Computed values

| crystal | case | functional | surface formation energy with respect to the bulk and H2 molecules [J/m²] |
|---|---|---|---|
| 4H-Ge | (10-11) face, 7.6 Å film with H-terminated surfaces | DFT-PBEsol | 0.416 |